- sinoite (disilicon dinitride oxide), complex formed by a substitutional phosphorus impurity at the silicon site and a substitutional phosphorus impurity at the silicon site (P_Si–P_Si), charge -1, spin 1/2, about C1 symmetry, nucleus: P with 3 N at 1.53 to 1.69 Å and 1 O at 1.59 Å, part of the defect, 4.84 Å from the atom with the most spin: hybrid DFT (HSE06) (remark: this charge is never the stable one) spin density integrated over the atom's Voronoi cell 0.000 electrons
- bare (10-10)-oriented wurtzite ZnO substrate, reaction Si2Cl6 → SiCl3* + SiCl3* (dissociative adsorption; SiCl3 = trichlorosilyl), 1.34 nm² cell: transition-state theory on r2SCAN+rVV10 (remark: this method missed its lab check on barriers) lg(k/s⁻¹), adsorbed state → TS, at 100 °C 8.2, lg(k/s⁻¹), adsorbed state → TS, at 200 °C 9.2, lg(k/s⁻¹), adsorbed state → TS, at 300 °C 9.8, lg(k/s⁻¹), adsorbed state → TS, at 400 °C 10.2